Computed values

r2SCAN+rVV10 predicts that rhombohedral Cs4HgSb2 (R-3m) has a mean Bader basin volume (Cs) of 46.1 Å³, a mean Bader basin volume (Hg) of 41.0 Å³ and a mean Bader basin volume (Sb) of 63.6 Å³.

DFT (r2SCAN) gives tetragonal PdPt4Au4 (I4/mmm) a mean Bader basin volume (Pd) of 14.7 Å³, a mean Bader basin volume (Pt) of 16.3 Å³ and a mean Bader basin volume (Au) of 16.4 Å³.

r2SCAN+rVV10 gives cubic Tl2TeCl6 (Fm-3m) a mean Bader basin volume (Tl) of 31.3 Å³, a mean Bader basin volume (Te) of 16.4 Å³ and a mean Bader basin volume (Cl) of 28.5 Å³.

DFT (r2SCAN) gives Y8Ni2Pd (C2/m) a mean Bader basin volume (Y) of 21.4 Å³, a mean Bader basin volume (Ni) of 34.1 Å³ and a mean Bader basin volume (Pd) of 41.5 Å³.